## TiN(111), with a full layer of F in the places of the next N versus methylated amorphous SiO2 (a model of SiOCH), with 2.8 Si-CH3 and 1.4 OH per nm², initial uptake of tricarbonyl(2,3-dimethylbutadiene)ruthenium with no inhibitor, gas-phase precursor at a pressure of 10 Pa
transition-state theory on optB88-vdW//r²SCAN+rVV10 (no better than guessing on published processes) results
remark: r2SCAN+rVV10 missed its lab check on sticking probabilities; first steps on ideal surfaces, not a film's selectivity; one patch of a glass that a learned potential made; the limits are for a further step that takes 1 s or no time; the slab may have a lower form; this approach missed its lab check on selectivity; uptake on F-covered TiN may be too high; uptake on SiOCH may be too low
lower limit of log10 of the uptake rate on F-covered TiN over that on SiOCH (250 °C): -4.0
lower limit of log10 of the uptake rate on F-covered TiN over that on SiOCH (350 °C): -3.0
upper limit of log10 of the uptake rate on F-covered TiN over that on SiOCH (250 °C): -2.2
upper limit of log10 of the uptake rate on F-covered TiN over that on SiOCH (350 °C): -0.5